Calculated properties

1. SrHf₈C₂N₈ [P2₁/m, No. 11]: r2SCAN net magnetization 0.00 Bohr magnetons per atom
2. Be₇PbGe₈P₁₆ [P-4, No. 81]: r2SCANh net magnetization 0.00 Bohr magnetons per atom
3. Ni₅RuPt₅Cu [Pmmm, No. 47]: r2SCAN net magnetization 0.68 Bohr magnetons per atom
4. Mn₂Fe₂Rh₅Hg₃ [Cmme, No. 67]: r2SCAN (remark: the magnetic order is undecided) net magnetization 1.53 Bohr magnetons per atom
5. NaYSn [P-62m, No. 189]: r2SCAN net magnetization 0.00 Bohr magnetons per atom
6. Cs₄NbAlSb₄ [I222, No. 23]: r2SCAN+rVV10 net magnetization 0.00 Bohr magnetons per atom
7. copper(II) selenide [P-3m1, No. 164]: r2SCAN net magnetization 0.00 Bohr magnetons per atom
8. Ag₃₂AsO₁₆N₁₅S₈ [P1, No. 1]: r2SCANh net magnetization 0.00 Bohr magnetons per atom